gaseous Ir(Me-amd)2, name: bis(N,N'-dimethylacetamidinato)iridium
functional: G0W0@ωB97X-D3(BJ)//ωB97X-D3(BJ)
remark: not checked against measurements
BE of occupied level 13 (levels counted from the highest, degeneracies grouped): 10.2 eV
BE of occupied level 14 (levels counted from the highest, degeneracies grouped): 11.3 eV
BE of occupied level 15 (levels counted from the highest, degeneracies grouped): 11.4 eV
BE of occupied level 16 (levels counted from the highest, degeneracies grouped): 11.7 eV
BE of occupied level 17 (levels counted from the highest, degeneracies grouped): 12.4 eV
BE of occupied level 18 (levels counted from the highest, degeneracies grouped): 13.4 eV

gaseous HfF4(OMe2), name: (dimethyl ether)tetrafluorohafnium
functional: G0W0@ωB97X-D3(BJ)//ωB97X-D3(BJ)
remark: not checked against measurements
BE of occupied level 13 (levels counted from the highest, degeneracies grouped): 22.8 eV
BE of occupied level 14 (levels counted from the highest, degeneracies grouped): 24.9 eV
BE of occupied level 15 (levels counted from the highest, degeneracies grouped): 33.8 eV
BE of occupied level 16 (levels counted from the highest, degeneracies grouped): 35.2 eV
BE of occupied level 17 (levels counted from the highest, degeneracies grouped): 36.0 eV